[DD-PBE0 on HSE06 geometries] wurtzite AlN (space group P63mc), interstitial C, charge +3, spin 1/2, about C3v symmetry, nucleus: Al with 4 N at 1.87 to 1.92 Å, 3.94 Å from the atom with the most spin, mean of 3 alike (remark: this charge is never the stable one; a lower, rearranged state exists): quadrupole coupling constant C_Q(²⁷Al) = 4.01 MHz, site spin magnetisation (Voronoi-cell integration) = 0.002 electrons
[DD-PBE0 on HSE06 geometries] α-Al2O3 (space group R-3c), Zn on Al's site, charge +1, spin 1, about C3 symmetry, nucleus: Al with 6 O at 1.84 to 1.98 Å, 1.9 Å from the atom with the most spin, mean of 3 alike (remark: the sign means little, as η is near 1): quadrupole coupling constant C_Q(²⁷Al) = -2.47 MHz